Simulation summary

Formula & Case & Method & Remark & Result \\
\hline
low-cristobalite SiO$_2$(101) carrying 4.9 single (Q³) SiOH groups per 100 Å² & reaction O-H* + SiMe2Cl2 → O-SiMe2Cl* + HCl (first ligand exchange), calculated in a cell of 1.63 square nanometers & transition-state theory on r²SCAN+rVV10 & this method missed its lab check on barriers & log10(k$_f$/s⁻¹) at 300 °C starting from the adsorbed pre-reaction complex 4.4; log10(k$_f$/s⁻¹) at 400 °C starting from the adsorbed pre-reaction complex 5.6 \\
β-Si3N4(0001) with 6.0 NH2 and 6.0 NH per nm² & reaction N-H* + N-Ti(OiPr)3* → (N)2Ti(OiPr)2* + iPrOH (later ligand exchange; following N-H* + Ti(OiPr)4 → N-Ti(OiPr)3* + iPrOH; the grafted Ti is bonded to one NH of the surface), 1.50 nm² cell & transition-state theory on rev-vdW-DF2//r²SCAN+rVV10 & r2SCAN+rVV10 missed its lab check on barriers; may be largely strain; the products lie above the transition state & log_10 of the elementary rate constant k in s⁻¹ for passage over the barrier at T = 100 °C -1.9; log_10 of the elementary rate constant k in s⁻¹ for passage over the barrier at T = 200 °C 1.0; log_10 of the elementary rate constant k in s⁻¹ for passage over the barrier at T = 300 °C 3.0; log_10 of the elementary rate constant k in s⁻¹ for passage over the barrier at T = 400 °C 4.3 \\